DFT results

Sr2GeAsSb (P-1), (010) surface, 14.0 Å film / rVV10 (remark: doubtful: it includes the strain energy of another functional's geometry) / surface energy: 0.38 J/m²
LiAuP2 (Cc, monoclinic), Zn-for-Au substitution, site fraction 1/10 / r2SCAN+SOC (remark: doubtful: it includes the strain energy of another functional's geometry) / substitution energy: 0.80 eV
La8SnSb3Te4 (R-3m, rhombohedral), neutral La vacancy (next to 3 Sb and 3 Te), 32-atom supercell, elemental reference states / HSE06 hybrid DFT (remark: doubtful: it includes the strain energy of another functional's geometry) / defect formation energy: 3.16 eV
tantalum(IV) selenide (P-6m2, hexagonal), two-dimensional (2D) nanosheet, N = 3 layers / rev-vdW-DF2 / density of states within about 0.2 eV of the Fermi level: 0.810 states/eV per atom
ullmannite-type IrBiTe, (001) facet, slab thickness = 16.3 Å / r2SCAN meta-GGA / calculated smallest direct gap: 0.490 eV
Na2CrF4 (P21/c), (010) surface, 4.7 Å film / r2SCAN meta-GGA / surface energy: 0.34 J/m²
CeAl2Ge2 (P-3m1, trigonal), (11-20) facet, slab thickness = 8.5 Å / optB86b-vdW+SOC (remark: doubtful) / net moment: 0.19 μB per atom
Ti5Ru4Cu (P4/m, tetragonal), neutral Ru vacancy, 30-atom supercell, elemental reference states / r2SCAN meta-GGA / defect formation energy: 2.79 eV
nickel monosilicide (Pmmn, orthorhombic), (100) facet, slab thickness = 8.8 Å / r2SCAN meta-GGA / mean distance to the nearest neighbour: 2.295 Å / distance between the film's outermost nuclei: 7.264 Å / shortest distance between two atoms: 2.245 Å
Y3AlO6 (R-3, rhombohedral), neutral interstitial Y, 40-atom supercell / r2SCAN meta-GGA / largest shift of a host atom: 0.770 Å
MgSc2Zn (Fm-3m, cubic), (110) facet, slab thickness = 9.7 Å / BLYP (remark: doubtful: it includes the strain energy of another functional's geometry) / surface energy: 0.88 J/m²
Sc2Pt2Ga, slab cut parallel to the (100) plane, ≈8-Å-thick layer, indices in the ordered crystal's lattice basis / r2SCAN meta-GGA / density of states within about 0.2 eV of the Fermi level: 0.666 states/eV per atom
aluminium niobate (P2, monoclinic) / DFT (PBEsol) / mean electronic relative permittivity: 2.884 / long-wavelength refractive index (mean over directions): 1.698
Pd2NiAu (R-3m, rhombohedral), (10-10) facet, slab thickness = 5.6 Å / DFT (PBEsol) / net moment: 0.36 μB per atom
Cs2PtF4Cl2 (I4/mmm, tetragonal), (100) facet, slab thickness = 3.5 Å / DFT (PBEsol) / calculated band gap: 2.22 eV
WRu6Al5 (Cmmm, orthorhombic), (010) facet, slab thickness = 12.7 Å / MGGAC / density of states within about 0.2 eV of the Fermi level: 0.516 states/eV per atom
YPtAs (P63/mmc, hexagonal) / HSE06 hybrid DFT / density of states within about 0.4 eV of the Fermi level: 0.200 states/eV per atom
TiPdNiAu (I-4m2, tetragonal) / EAM (force field) (remark: without LO-TO splitting) / top optical phonon: 242 cm⁻¹
HfCo4Al3 (P4/mmm, tetragonal) / r2SCAN meta-GGA / density of states within about 0.4 eV of the Fermi level: 0.401 states/eV per atom / spin polarisation near the Fermi level: 45.72 % / largest spin moment on one atom: 0.554 μB
Pu2Rh2In (P4/mbm), (100) surface, 3.7 Å film / DFT (PBEsol) / mean distance to the nearest neighbour: 2.625 Å / distance between the film's outermost nuclei: 2.670 Å / shortest distance between two atoms: 2.577 Å
BaGaSnSb3 (P21/m, monoclinic) / MS-B86bl / density of states within about 0.4 eV of the Fermi level: 0.226 states/eV per atom
Fe3In2Si3 (P-1, triclinic) / HSE06 hybrid DFT / density: 7.337 g/cm³ / mean distance to the nearest neighbour: 2.329 Å / lattice constant a: 4.767 Å / lattice constant b: 6.652 Å / lattice constant c: 7.668 Å / mean distance from In to its 13 nearest neighbours: 2.852 Å
ScCoC2 (P4/nmm, tetragonal) / r2SCAN meta-GGA / energy of formation: -0.42 eV per atom
MnRh5Cu2 (I4/mmm, tetragonal), (100) facet, slab thickness = 9.4 Å / DFT (PBEsol) / calculated band gap: 0.00 eV